Relaxed structures from a DFT study of V on C's site at the intrinsic stacking fault on (111) in C (Fd-3m)

They can include metastable forms, forms that only their symmetry keeps from distorting, and reference structures, such as a clean host or a free molecule. Many lattices were held, and may come from another functional. Learned potentials proposed many of the starting structures, and made any amorphous part.

A periodic cell with the fault and a point defect at one site (263 C and 1 V atoms, charge +1), relaxed in r2SCAN:
264
Lattice="7.5537 -4.3611 0 0 8.7223 0 0 0 22.6721" pbc="T T T"
C 6.293 -2.181 1.507
C 2.517 -0.001 1.508
C 5.035 -0.001 1.507
C 7.552 -0.001 1.507
C 1.258 2.18 1.508
C 3.776 2.18 1.508
C 6.294 2.18 1.507
C 2.517 4.36 1.507
C 5.035 4.361 1.507
C 1.258 6.54 1.507
C 3.776 6.54 1.507
C -0.001 8.722 1.507
C 7.552 -2.908 2.019
C 3.776 -0.728 2.019
C 6.293 -0.727 2.019
C 2.517 1.453 2.02
C 5.035 1.453 2.019
C 7.553 1.453 2.02
C 1.258 3.634 2.019
C 3.776 3.634 2.019
C 6.295 3.634 2.019
C 2.517 5.813 2.019
C 5.035 5.814 2.02
C 1.258 7.994 2.019
C 7.551 -2.908 3.558
C 3.776 -0.729 3.559
C 6.292 -0.727 3.558
C 2.517 1.453 3.56
C 5.036 1.453 3.559
C 7.553 1.453 3.561
C 1.257 3.634 3.559
C 3.777 3.634 3.559
C 6.296 3.634 3.558
C 2.517 5.812 3.558
C 5.035 5.814 3.56
C 1.258 7.993 3.558
C 5.035 -1.455 4.073
C 7.549 -1.452 4.068
C 1.256 0.725 4.07
C 3.777 0.725 4.07
C 6.294 0.726 4.073
C 2.517 2.908 4.07
C 5.039 2.909 4.068
C 1.258 5.087 4.073
C 3.776 5.087 4.073
C 6.294 5.087 4.073
C -0.001 7.268 4.073
C 2.517 7.263 4.068
C 5.034 -1.455 5.615
C 7.545 -1.45 5.604
C 1.254 0.724 5.609
C 3.78 0.724 5.609
C 6.294 0.727 5.615
C 2.517 2.911 5.609
C 5.042 2.911 5.604
C 7.553 2.906 5.615
C 1.257 5.087 5.615
C 3.777 5.087 5.615
C 6.293 5.087 5.615
C 2.517 7.259 5.604
C 6.292 -2.181 6.127
C 2.517 -0.018 6.106
C 5.037 -0.002 6.129
C 7.551 0 6.127
C 1.243 2.188 6.106
C 3.79 2.188 6.106
C 6.295 2.18 6.127
C 2.517 4.363 6.129
C 5.036 4.361 6.127
C 7.55 4.359 6.129
C 1.257 6.539 6.127
C 3.776 6.539 6.127
C 2.517 -0.021 7.643
C 1.24 2.189 7.643
C 3.793 2.189 7.643
C 6.291 -2.183 7.672
C 5.04 -0.004 7.674
C 7.552 0.001 7.672
C 6.295 2.179 7.672
C 2.517 4.366 7.674
C 5.035 4.362 7.672
C 7.547 4.357 7.674
C 1.256 6.539 7.672
C 3.777 6.539 7.672
C 2.517 1.453 7.989
C 7.543 -2.914 8.187
C 3.785 -0.734 8.187
C 6.299 -0.731 8.192
C 5.044 1.447 8.187
C 7.552 1.453 8.189
C 1.257 3.644 8.187
C 3.776 3.644 8.187
C 6.288 3.63 8.192
C 2.517 5.82 8.192
C 5.034 5.814 8.188
C 1.248 7.989 8.187
C 7.501 -2.917 9.741
C 3.808 -0.768 9.741
C 6.302 -0.733 9.739
C 5.086 1.444 9.741
C 7.552 1.452 9.735
C 6.284 3.628 9.738
C 1.239 3.681 9.741
C 3.794 3.681 9.741
C 2.517 5.824 9.739
C 5.034 5.814 9.734
C 1.225 7.954 9.741
V 2.516 1.452 9.823
C 5.057 -1.485 10.26
C 7.55 -1.454 10.269
C 1.025 0.591 10.348
C 4.008 0.592 10.348
C 6.331 0.721 10.26
C 5.036 2.907 10.269
C 7.529 2.876 10.26
C 2.516 3.174 10.348
C 1.243 5.122 10.26
C 3.79 5.122 10.26
C 6.255 5.082 10.26
C 2.516 7.265 10.269
C 5.042 -1.466 11.832
C 7.552 -1.455 11.834
C 6.306 0.724 11.832
C 5.034 2.906 11.834
C 7.544 2.895 11.832
C 1.252 5.099 11.832
C 3.781 5.099 11.832
C 6.28 5.085 11.832
C 2.516 7.268 11.834
C 1.209 0.698 11.852
C 3.823 0.698 11.852
C 2.516 2.961 11.852
C 2.516 1.453 12.331
C 7.534 -2.907 12.368
C 3.783 -0.744 12.368
C 6.296 -0.729 12.354
C 5.052 1.454 12.368
C 7.552 1.452 12.359
C 1.247 3.648 12.368
C 3.785 3.648 12.368
C 6.291 3.632 12.354
C 2.516 5.816 12.354
C 5.034 5.814 12.359
C 1.25 7.978 12.368
C 7.546 -2.907 13.924
C 3.777 -0.734 13.924
C 6.293 -0.728 13.919
C 2.516 1.453 13.91
C 5.04 1.455 13.924
C 7.552 1.453 13.922
C 1.253 3.638 13.924
C 3.78 3.638 13.924
C 6.294 3.634 13.919
C 2.516 5.813 13.919
C 5.034 5.814 13.921
C 1.256 7.988 13.924
C 5.036 -1.456 14.439
C 7.55 -1.453 14.439
C 1.256 0.725 14.432
C 3.777 0.725 14.432
C 6.295 0.725 14.439
C 2.516 2.908 14.432
C 5.037 2.908 14.439
C 7.551 2.905 14.439
C 1.257 5.089 14.439
C 3.776 5.089 14.439
C 6.291 5.087 14.439
C 2.517 7.265 14.439
C 5.035 -1.455 15.976
C 7.552 -1.454 15.976
C 1.258 0.726 15.973
C 3.775 0.726 15.973
C 6.294 0.725 15.976
C 2.516 2.906 15.973
C 5.035 2.907 15.976
C 7.552 2.906 15.976
C 1.258 5.088 15.976
C 3.775 5.088 15.976
C 6.293 5.087 15.976
C 2.516 7.267 15.976
C 6.293 -2.182 16.489
C 2.516 -0.001 16.486
C 5.034 -0.001 16.487
C 7.552 -0.001 16.489
C 1.258 2.179 16.486
C 3.775 2.18 16.486
C 6.293 2.179 16.489
C 2.516 4.36 16.487
C 5.034 4.36 16.488
C 7.552 4.36 16.487
C 1.257 6.541 16.489
C 3.776 6.541 16.489
C 6.293 -2.182 18.027
C 2.516 -0.001 18.026
C 5.034 -0.001 18.026
C 7.552 -0.001 18.027
C 1.258 2.18 18.026
C 3.775 2.18 18.026
C 6.293 2.18 18.027
C 2.516 4.36 18.026
C 5.034 4.36 18.027
C 7.553 4.36 18.026
C 1.258 6.541 18.027
C 3.775 6.541 18.027
C 7.552 -2.908 18.538
C 3.775 -0.728 18.538
C 6.293 -0.728 18.538
C 2.516 1.453 18.538
C 5.034 1.453 18.538
C 7.552 1.453 18.539
C 1.258 3.633 18.538
C 3.775 3.633 18.538
C 6.293 3.633 18.538
C 2.517 5.814 18.539
C 5.034 5.814 18.539
C 1.258 7.995 18.538
C 7.553 -2.908 20.077
C 3.775 -0.728 20.077
C 6.293 -0.728 20.077
C 2.517 1.453 20.077
C 5.034 1.453 20.077
C 7.552 1.453 20.077
C 1.258 3.633 20.077
C 3.775 3.633 20.077
C 6.294 3.633 20.077
C 2.517 5.814 20.077
C 5.035 5.814 20.077
C 1.258 7.994 20.077
C 5.034 -1.455 20.589
C 7.552 -1.455 20.589
C 1.258 0.726 20.589
C 3.775 0.726 20.589
C 6.293 0.726 20.589
C 2.517 2.906 20.589
C 5.035 2.907 20.589
C 7.553 2.907 20.589
C 1.258 5.087 20.589
C 3.776 5.087 20.589
C 6.294 5.087 20.589
C 2.517 7.268 20.589
C 5.035 -1.454 22.128
C 7.552 -1.454 22.128
C 1.258 0.726 22.128
C 3.776 0.726 22.128
C 6.294 0.726 22.128
C 2.517 2.906 22.128
C 5.035 2.907 22.128
C 7.553 2.906 22.128
C 1.258 5.087 22.128
C 3.776 5.087 22.128
C 6.294 5.087 22.128
C 2.517 7.268 22.128
C 6.294 -2.181 22.64
C 2.517 -0.001 22.64
C 5.034 -0.001 22.64
C 7.553 -0.001 22.64
C 1.258 2.18 22.64
C 3.776 2.18 22.641
C 6.294 2.18 22.64
C 2.517 4.36 22.64
C 5.035 4.36 22.64
C 7.553 4.36 22.64
C 1.258 6.541 22.64
C 3.776 6.541 22.64

A periodic cell with the fault and a point defect at one site (263 C and 1 V atoms, charge +1), relaxed in r2SCAN:
264
Lattice="7.5537 -4.3611 0 0 8.7223 0 0 0 22.6721" pbc="T T T"
C 6.288 -2.183 1.504
C 2.512 -0.003 1.505
C 5.03 -0.002 1.503
C 7.547 -0.002 1.504
C 1.253 2.178 1.505
C 3.772 2.178 1.505
C 6.29 2.178 1.505
C 2.512 4.358 1.503
C 5.031 4.359 1.505
C 7.548 4.358 1.504
C 1.253 6.538 1.504
C 3.772 6.538 1.504
C 7.546 -2.91 2.016
C 3.771 -0.731 2.016
C 6.287 -0.728 2.015
C 2.512 1.451 2.016
C 5.03 1.451 2.016
C 7.547 1.451 2.018
C 1.252 3.632 2.016
C 3.771 3.632 2.016
C 6.289 3.632 2.017
C 2.512 5.81 2.015
C 5.03 5.812 2.018
C 1.252 7.991 2.016
C 7.542 -2.911 3.553
C 3.769 -0.734 3.553
C 6.283 -0.729 3.552
C 2.509 1.449 3.555
C 5.029 1.45 3.555
C 7.545 1.45 3.558
C 1.248 3.632 3.553
C 3.769 3.631 3.555
C 6.287 3.631 3.557
C 2.51 5.807 3.552
C 5.027 5.81 3.558
C 1.25 7.988 3.553
C 5.026 -1.458 4.069
C 7.537 -1.454 4.06
C 1.247 0.72 4.063
C 3.77 0.72 4.064
C 6.286 0.723 4.07
C 2.508 2.906 4.064
C 5.028 2.904 4.066
C 7.544 2.902 4.071
C 1.25 5.083 4.069
C 3.769 5.083 4.07
C 6.285 5.083 4.071
C 2.509 7.256 4.06
C 5.024 -1.46 5.611
C 7.53 -1.452 5.593
C 1.241 0.718 5.597
C 3.768 0.713 5.6
C 6.284 0.723 5.613
C 2.5 2.908 5.6
C 5.029 2.904 5.606
C 7.542 2.902 5.613
C 1.246 5.083 5.612
C 3.767 5.082 5.613
C 6.283 5.083 5.613
C 2.507 7.248 5.593
C 6.281 -2.185 6.124
C 2.506 -0.035 6.086
C 5.027 -0.008 6.125
C 7.541 -0.003 6.125
C 1.222 2.189 6.086
C 3.767 2.176 6.096
C 6.283 2.175 6.128
C 2.506 4.359 6.125
C 5.024 4.355 6.128
C 7.54 4.355 6.126
C 1.247 6.533 6.125
C 3.767 6.534 6.125
C 2.497 -0.043 7.614
C 1.21 2.186 7.614
C 3.767 2.177 7.631
C 6.284 -2.186 7.671
C 5.031 -0.013 7.672
C 7.543 -0.001 7.673
C 6.287 2.179 7.674
C 2.502 4.365 7.672
C 5.029 4.357 7.674
C 7.542 4.356 7.672
C 1.247 6.537 7.671
C 3.769 6.535 7.673
C 2.428 1.403 7.922
C 7.537 -2.911 8.182
C 3.776 -0.735 8.188
C 6.292 -0.735 8.194
C 5.034 1.433 8.186
C 7.545 1.453 8.191
C 1.25 3.64 8.188
C 3.756 3.645 8.186
C 6.284 3.63 8.194
C 2.508 5.818 8.194
C 5.03 5.81 8.191
C 1.247 7.985 8.182
V 2.952 1.706 9.584
C 5.055 -2.918 9.738
C 1.27 -0.714 9.732
C 6.303 -0.735 9.741
C 0.015 1.459 9.732
C 7.553 1.478 9.738
C 6.3 3.639 9.74
C 2.513 5.829 9.741
C 3.81 -0.788 9.752
C 5.081 1.432 9.758
C 1.221 3.696 9.752
C 3.779 3.687 9.758
C 6.303 -3.637 10.258
C 2.523 -1.455 10.266
C 5.064 -1.496 10.263
C 1.253 0.726 10.258
C 6.329 0.723 10.271
C -0.001 2.915 10.266
C 5.04 2.912 10.287
C 1.235 5.136 10.263
C 3.789 5.122 10.271
C 0 7.279 10.258
C 3.974 0.53 10.41
C 2.444 3.179 10.41
C 6.305 -3.632 11.827
C 5.051 -1.464 11.838
C 2.524 -1.449 11.835
C 1.271 0.736 11.816
C 6.314 0.732 11.84
C 0.005 2.913 11.835
C 5.04 2.912 11.847
C 1.256 5.108 11.838
C 3.789 5.105 11.84
C 0.006 7.279 11.827
C 3.825 0.696 11.882
C 2.514 2.967 11.882
C 1.268 -0.717 12.35
C 0.011 1.459 12.35
C 5.05 -2.904 12.359
C 3.79 -0.746 12.385
C 6.304 -0.725 12.358
C 2.529 1.462 12.352
C 5.06 1.456 12.38
C 6.304 3.641 12.355
C 1.248 3.657 12.385
C 3.789 3.657 12.38
C 0.009 5.828 12.359
C 2.522 5.824 12.358
C 5.045 -2.904 13.923
C 1.266 -0.721 13.916
C 3.784 -0.734 13.933
C 6.3 -0.723 13.923
C 0.008 1.459 13.916
C 2.526 1.46 13.918
C 5.048 1.459 13.932
C 1.256 3.645 13.933
C 3.787 3.644 13.932
C 6.303 3.64 13.92
C 0.006 5.823 13.923
C 2.523 5.819 13.923
C 6.303 -3.63 14.436
C 2.521 -1.452 14.441
C 5.044 -1.453 14.444
C 1.265 0.731 14.433
C 3.784 0.729 14.44
C 6.303 0.731 14.442
C 0.003 2.911 14.441
C 2.523 2.914 14.44
C 5.045 2.914 14.443
C 1.262 5.096 14.444
C 3.784 5.095 14.442
C 0.007 7.275 14.436
C 6.3 -3.632 15.975
C 2.52 -1.452 15.978
C 5.041 -1.452 15.979
C 1.263 0.73 15.973
C 3.781 0.729 15.976
C 6.3 0.729 15.978
C 0.002 2.909 15.978
C 2.521 2.91 15.976
C 5.041 2.911 15.978
C 1.262 5.093 15.979
C 3.781 5.092 15.978
C 0.004 7.273 15.976
C 3.78 -2.178 16.49
C 6.298 -2.179 16.491
C 0.004 0.003 16.487
C 2.521 0.002 16.488
C 5.04 0.002 16.489
C 1.262 2.182 16.488
C 3.78 2.183 16.488
C 6.299 2.183 16.489
C 0.003 4.363 16.49
C 2.521 4.364 16.489
C 5.04 4.364 16.489
C 1.261 6.545 16.491
C 3.778 -2.179 18.028
C 6.296 -2.18 18.028
C 0.002 0.001 18.026
C 2.519 0.001 18.026
C 5.037 0.001 18.027
C 1.26 2.181 18.026
C 3.778 2.182 18.027
C 6.297 2.182 18.027
C 0.002 4.362 18.028
C 2.519 4.362 18.027
C 5.037 4.363 18.027
C 1.26 6.543 18.028
C 5.037 -2.907 18.539
C 1.26 -0.726 18.539
C 3.778 -0.726 18.539
C 6.296 -0.726 18.539
C 0.001 1.454 18.539
C 2.519 1.454 18.538
C 5.037 1.455 18.539
C 1.26 3.634 18.539
C 3.778 3.635 18.539
C 6.296 3.635 18.539
C 0.001 5.815 18.539
C 2.519 5.816 18.539
C 1.258 -0.727 20.077
C 3.776 -0.727 20.077
C 6.294 -0.727 20.077
C -0.001 1.453 20.077
C 2.517 1.453 20.076
C 5.035 1.453 20.077
C 1.258 3.633 20.077
C 3.776 3.634 20.077
C 6.294 3.634 20.077
C -0.001 5.814 20.077
C 2.517 5.814 20.077
C 5.035 5.814 20.077
C 5.035 -1.454 20.588
C 7.552 -1.454 20.588
C 1.258 0.726 20.589
C 3.776 0.726 20.588
C 6.294 0.726 20.588
C 2.517 2.906 20.588
C 5.035 2.907 20.588
C 7.553 2.907 20.588
C 1.258 5.087 20.588
C 3.776 5.087 20.589
C 6.294 5.087 20.588
C 2.517 7.268 20.588
C 5.033 -1.455 22.126
C 7.551 -1.455 22.127
C 1.256 0.725 22.127
C 3.774 0.725 22.126
C 6.292 0.726 22.126
C 2.515 2.906 22.126
C 5.033 2.906 22.127
C 7.551 2.906 22.126
C 1.256 5.086 22.126
C 3.774 5.086 22.126
C 6.292 5.087 22.126
C 2.515 7.267 22.127
C 6.291 -2.182 22.638
C 2.514 -0.002 22.638
C 5.032 -0.001 22.638
C 7.55 -0.001 22.638
C 1.255 2.179 22.638
C 3.773 2.179 22.638
C 6.292 2.179 22.638
C 2.515 4.359 22.638
C 5.033 4.36 22.638
C 7.55 4.359 22.638
C 1.255 6.54 22.638
C 3.774 6.54 22.638

A periodic cell with the fault and a point defect at one site (263 C and 1 V atoms, charge +1), relaxed in r2SCAN:
264
Lattice="7.5537 -4.3611 0 0 8.7223 0 0 0 22.6721" pbc="T T T"
C 3.776 -2.18 1.511
C 6.294 -2.18 1.511
C 0 0 1.511
C 2.517 0.001 1.511
C 5.035 0 1.511
C 1.259 2.181 1.511
C 3.776 2.181 1.511
C 6.294 2.181 1.511
C 0 4.361 1.511
C 2.517 4.361 1.511
C 5.035 4.361 1.511
C 1.259 6.542 1.511
C 5.035 -2.907 2.024
C 1.259 -0.726 2.024
C 3.776 -0.726 2.024
C 6.294 -0.727 2.024
C 0 1.454 2.024
C 2.517 1.454 2.025
C 5.035 1.454 2.024
C 1.259 3.634 2.024
C 3.776 3.634 2.024
C 6.294 3.635 2.024
C 0 5.815 2.024
C 2.517 5.815 2.024
C 5.035 -2.907 3.564
C 1.259 -0.726 3.566
C 3.776 -0.726 3.566
C 6.294 -0.727 3.565
C 0 1.454 3.566
C 2.518 1.454 3.568
C 5.035 1.454 3.566
C 1.259 3.634 3.566
C 3.776 3.634 3.566
C 6.294 3.634 3.565
C 0 5.815 3.564
C 2.518 5.815 3.565
C 6.295 -3.634 4.077
C 2.518 -1.453 4.078
C 5.035 -1.453 4.077
C 1.259 0.727 4.082
C 3.776 0.727 4.082
C 6.294 0.727 4.077
C 0 2.907 4.078
C 2.518 2.907 4.082
C 5.035 2.907 4.079
C 1.259 5.088 4.077
C 3.776 5.088 4.077
C 0 7.269 4.077
C 6.294 -3.634 5.617
C 2.518 -1.454 5.62
C 5.035 -1.454 5.618
C 1.259 0.727 5.626
C 3.776 0.727 5.626
C 6.294 0.727 5.617
C 0 2.907 5.62
C 2.518 2.907 5.626
C 5.035 2.907 5.62
C 1.259 5.088 5.617
C 3.777 5.088 5.617
C 0 7.269 5.617
C 3.776 -2.181 6.13
C 6.294 -2.18 6.129
C 2.518 -0.002 6.141
C 5.037 -0.001 6.132
C 7.553 0 6.129
C 1.257 2.182 6.141
C 3.778 2.182 6.141
C 6.295 2.181 6.13
C 2.518 4.363 6.132
C 5.036 4.362 6.13
C 7.552 4.36 6.132
C 1.259 6.541 6.13
C 3.778 -2.182 7.669
C 6.292 -2.181 7.669
C 2.517 0.002 7.694
C 5.04 -0.002 7.673
C 7.553 0.002 7.669
C 1.26 2.18 7.694
C 3.775 2.18 7.694
C 6.296 2.18 7.669
C 2.517 4.367 7.673
C 5.036 4.364 7.669
C 7.548 4.359 7.673
C 1.257 6.54 7.669
C 5.035 -2.907 8.183
C 7.541 -2.911 8.186
C 3.785 -0.735 8.186
C 6.3 -0.73 8.186
C 2.517 1.454 8.202
C 5.047 1.45 8.186
C 1.256 3.646 8.186
C 3.779 3.646 8.186
C 6.289 3.631 8.187
C -0.001 5.815 8.183
C 2.517 5.822 8.186
C 1.25 7.987 8.186
C 5.035 -2.907 9.728
C 7.484 -2.92 9.723
C 3.821 -0.78 9.723
C 6.308 -0.735 9.731
C 5.104 1.442 9.723
C 6.28 3.627 9.731
C 1.235 3.701 9.723
C 3.8 3.701 9.723
C -0.001 5.815 9.728
C 2.517 5.832 9.731
C 1.213 7.942 9.723
C 2.517 -1.45 10.256
C 5.066 -1.492 10.251
C 0.987 0.57 10.276
C 4.047 0.571 10.276
C 6.343 0.72 10.251
V 2.517 1.454 10.291
C 0.002 2.906 10.256
C 5.032 2.906 10.256
C 7.522 2.869 10.251
C 2.517 3.221 10.276
C 1.24 5.134 10.251
C 3.794 5.134 10.251
C 6.245 5.081 10.252
C 2.517 -1.454 11.82
C 5.047 -1.469 11.821
C 7.553 -1.453 11.82
C 1.179 0.682 11.82
C 3.855 0.682 11.82
C 6.314 0.725 11.821
C 5.035 2.908 11.82
C 7.54 2.892 11.821
C 2.517 3 11.82
C 1.25 5.107 11.821
C 3.784 5.107 11.821
C 6.274 5.086 11.821
C 6.297 -0.728 12.346
C 2.517 1.454 12.33
C 6.291 3.633 12.345
C 2.517 5.819 12.345
C 5.035 -2.907 12.353
C 7.529 -2.905 12.351
C 3.786 -0.748 12.352
C 5.059 1.456 12.351
C 7.553 1.454 12.353
C 1.244 3.655 12.352
C 3.79 3.655 12.352
C 1.248 7.974 12.352
C 5.035 -2.907 13.914
C 7.547 -2.906 13.912
C 3.778 -0.732 13.912
C 6.295 -0.727 13.911
C 2.517 1.454 13.901
C 5.041 1.455 13.912
C 7.553 1.454 13.914
C 1.254 3.64 13.912
C 3.78 3.64 13.912
C 6.294 3.635 13.911
C 2.517 5.816 13.911
C 1.256 7.99 13.912
C 5.037 -1.455 14.431
C 7.551 -1.452 14.43
C 1.254 0.725 14.42
C 3.78 0.725 14.42
C 6.296 0.727 14.431
C 2.517 2.913 14.42
C 5.037 2.909 14.43
C 7.551 2.907 14.431
C 1.258 5.091 14.431
C 3.776 5.091 14.431
C 6.292 5.088 14.431
C 2.517 7.267 14.43
C 6.294 -3.634 15.969
C 2.517 -1.453 15.969
C 5.035 -1.453 15.969
C 7.553 -1.453 15.969
C 1.259 0.728 15.965
C 3.775 0.728 15.965
C 6.294 0.727 15.969
C 2.517 2.907 15.965
C 5.035 2.908 15.969
C 7.553 2.908 15.969
C 1.258 5.089 15.969
C 3.776 5.089 15.969
C 3.776 -2.18 16.483
C 6.294 -2.18 16.482
C -0.001 0.001 16.48
C 2.517 0.001 16.479
C 5.035 0.001 16.48
C 1.258 2.181 16.479
C 3.776 2.181 16.479
C 6.294 2.181 16.483
C -0.001 4.362 16.482
C 2.517 4.362 16.48
C 5.035 4.362 16.483
C 1.258 6.543 16.483
C 3.776 -2.18 18.023
C 6.294 -2.18 18.023
C 0 0.001 18.022
C 2.517 0.001 18.021
C 5.034 0.001 18.022
C 1.259 2.181 18.021
C 3.776 2.181 18.021
C 6.294 2.181 18.023
C -0.001 4.362 18.023
C 2.517 4.361 18.022
C 5.035 4.362 18.023
C 1.258 6.543 18.023
C 5.035 -2.907 18.536
C 1.258 -0.726 18.535
C 3.776 -0.726 18.535
C 6.294 -0.726 18.535
C 0 1.455 18.535
C 2.517 1.455 18.535
C 5.035 1.455 18.535
C 1.258 3.635 18.535
C 3.776 3.635 18.535
C 6.294 3.635 18.535
C -0.001 5.816 18.536
C 2.517 5.815 18.535
C 5.035 -2.907 20.076
C 1.258 -0.726 20.076
C 3.776 -0.726 20.076
C 6.294 -0.726 20.076
C 0 1.455 20.076
C 2.517 1.455 20.076
C 5.035 1.455 20.076
C 1.258 3.635 20.076
C 3.776 3.635 20.076
C 6.294 3.635 20.076
C -0.001 5.816 20.076
C 2.517 5.815 20.076
C 6.294 -3.633 20.589
C 2.517 -1.453 20.588
C 5.035 -1.453 20.589
C 1.258 0.728 20.588
C 3.776 0.728 20.589
C 6.294 0.728 20.589
C -0.001 2.908 20.588
C 2.517 2.908 20.589
C 5.035 2.908 20.588
C 1.258 5.089 20.589
C 3.776 5.089 20.589
C -0.001 7.269 20.589
C 6.294 -3.634 22.129
C 2.517 -1.453 22.129
C 5.035 -1.453 22.129
C 1.258 0.727 22.129
C 3.776 0.727 22.129
C 6.294 0.727 22.129
C 0 2.908 22.129
C 2.517 2.908 22.129
C 5.035 2.908 22.129
C 1.259 5.089 22.129
C 3.776 5.089 22.129
C 0 7.269 22.129
C 3.776 -2.18 22.642
C 6.294 -2.18 22.642
C 0 0.001 22.642
C 2.517 0.001 22.642
C 5.035 0.001 22.642
C 1.259 2.181 22.642
C 3.776 2.181 22.642
C 6.294 2.181 22.642
C 0 4.362 22.642
C 2.517 4.362 22.642
C 5.035 4.362 22.642
C 1.258 6.542 22.642
